First-principles data

According to PBE, SbNi2AlO6 in R3 (+2% biaxial strain in the (0001) plane) has a largest local magnetic moment (spin contribution) of 1.484 μB, a strain energy of 8.218 meV atom⁻¹ and a mean in-plane stress (negative in compression) of 6.581 GPa.
According to HSE06, Pb₂ZrRuO₆ in Fm3̄m, no. 225 has a largest local magnetic moment (spin contribution) of 1.163 μB.
At the PBE+U level, K₄V₂O₅ in C2/c, no. 15 shows a largest local magnetic moment (spin contribution) of 1.790 μB.
According to r2SCAN, gadolinium(III) oxide in P6/mmm, no. 191 has a largest local magnetic moment (spin contribution) of 6.758 μB.